Task: estimate the rev-vdW-DF2 result for a 2D form of C in R-3m (N = 4 layers).
Answer: energy of cleavage 0.4 J/m²

Q: What does MACE-MPA-0 (machine-learned potential) give for Si₃CGe₂ in I-4m2 (remark: doubtful: it relaxed to a cell whose proportions differ from the given one's by over 8%)?
A: The mean atomic volume is 17 Å^3/atom.

Q: What does r²SCAN give for Na substituting for Ca in CaMgF4 in P4/mmm (1 in 4)?
A: The unit cell dimension a is 3.610 Å, the lattice constant c is 5.315 Å, the average nearest-neighbor distance at the 8-coordinate dopant site is 2.339 Å and the change in average atomic volume is -1.061 %.

Task: estimate the r²SCAN result for Zr2TaC2N in I4/mmm.
Answer: unit cell dimension a 3.258 Å and lattice constant c 13.73 Å

Task: estimate the GGA-PBE result for Ga₂S₂Te (100) in I4₁md (slab thickness = 10.8 Å) (remark: doubtful: the cell's symmetry or starting geometry may have kept it from a lower structure).
Answer: average nearest-neighbor distance ⟨dNN⟩ 2.375 Å, extent of the slab's atomic coordinates along the surface normal 11.12 Å and smallest interatomic separation 2.256 Å

Q: What does PET-OMat-S (machine-learned potential) give for In₃P₂Sb in Imm2?
A: The mean atomic volume is 29 Å^3/atom.

Task: estimate the GGA-PBEsol result for Y2ScAlO6 in R3.
Answer: elastic constant C33 171.0 GPa, elastic constant C44 88.77 GPa, Poisson's ratio νH in the Hill approximation 0.268, polycrystalline longitudinal elastic wave velocity vl 7.279 km s⁻¹, transverse sound velocity vt of the polycrystalline aggregate 4.100 km s⁻¹ and elastic-constant Debye temperature TD 603.0 K

Q: What does DFT-LDA give for Ba4I5Cl3 in Pm?
A: The bulk modulus K is 31 GPa.